- [Zn(C6H12NO4)(H2O)2]⁺ cation in water, distorted octahedral, singlet, ligand bound by 2 alcohol OH, 1 amine N and 1 carboxyl O, protonated at coordinated alcohol O ×2; ligand, in any protonation state: bicinate: ωB97M-V/SMD//B3LYP-D4 with no outer waters Wiberg bond index between Zn and the carboxyl O of the ligand 0.14, ligand amine N–Zn Wiberg bond order 0.12, Wiberg bond order of the Zn–OH bond to the ligand's alcohol group 0.09, lowest Zn–H2O bond order (Wiberg) 0.10, largest Zn–O(water) Wiberg bond index 0.12